DFT results

When a BaI2(100)/Cu3VSe4(100) junction is calculated with r2SCAN+rVV10, the shortest interatomic distance across the interface is 2.46 Å.
We ran r2SCAN+rVV10 on a ZrIr3(110)/In6S7(100) junction and found that its shortest interatomic distance across the interface is 2.19 Å and its potential step due to the interface dipole is -0.258 eV.
We ran r2SCAN+rVV10 on P63/mmc Zr(10-11) on P-31m BaSb2O6(10-11) and found that its shortest interatomic distance across the interface is 2.01 Å and its potential step due to the interface dipole is -0.294 eV.
We ran r2SCAN+rVV10 on a ThIr5(10-10)/Ga2Te5(121) junction and found that its shortest interatomic distance across the interface is 2.48 Å and its potential step due to the interface dipole is -1.23 eV.
We ran r2SCAN+rVV10 on P63/mmc Be(0001) on Fddd Ag2SO4(001) and found that its shortest interatomic distance across the interface is 1.66 Å and its potential step due to the interface dipole is 0.434 eV.
When an IrO2(100)/Mg2Ge(110) junction is calculated with r2SCAN+rVV10, the shortest interatomic distance across the interface is 1.93 Å and the potential step due to the interface dipole is 2.40 eV.
We ran r2SCAN+rVV10 on an Al(110)/Ge3N4(10-10) junction, fit 2 and found that its shortest interatomic distance across the interface is 1.81 Å and its potential step due to the interface dipole is -0.286 eV.
We ran r2SCAN+rVV10 on P63/mmc Hf3Al3C5(0001) on F-43m CdSe(110) and found that its shortest interatomic distance across the interface is 2.46 Å and its potential step due to the interface dipole is -1.60 eV.